MgCdSc8Zr2 (I4/mmm) by AM05 -> calculated VBM–CBM gap 0.0 eV
Cd3Zn2S4Te (R3m) by hybrid DFT (HSE06) -> calculated VBM–CBM gap 1.2 eV